Simulation summary

CSe₂ in Pa3̄ was studied in HSE06+D3, where its calculated energy gap equals 3.55 eV.